{"compound": "ordered MgSe₀.₅Te₀.₅", "space_group": "I4̄2d, No. 122", "system": "external pressure of 1.5 GPa", "method": "vdW-DF", "calculated smallest direct gap [eV]": 2.575}
{"compound": "Y₂B₂O₄SeS", "space_group": "Cm, No. 8", "method": "HSE06 hybrid DFT", "formation energy [eV per atom]": -2.68}
{"compound": "Al₂AgLiSe₄", "space_group": "I4̄2m, No. 121", "method": "PET-OMAD-S (machine-learned potential)", "volume [Å³ per atom]": 23.3}
{"compound": "LaAuZn3", "space_group": "I4mm", "method": "r2SCAN meta-GGA", "resistivity times mean free path, ρλ (along c) [10⁻¹⁶ Ω m²]": 15.27}